Calculated properties

β-N<sub>4</sub>Si<sub>3</sub>, Si-site Au (Au<sub>Si</sub>), charge 0, spin 1/2, about C1 symmetry, nucleus: N with 2 Si at 1.69 Å and 1 Au at 2.14 Å, with the most spin by HSE (remark: the ground state is unsure) => ¹⁴N HFC principal value A<sub>ii</sub> (lowest in magnitude) 25.4 MHz, ¹⁴N HFC principal value A<sub>ii</sub> (second largest in magnitude) 26.1 MHz, principal ¹⁴N hyperfine coupling constant of largest magnitude 81.3 MHz, core spin-polarisation contribution to the ¹⁴N Fermi contact term -18.1 MHz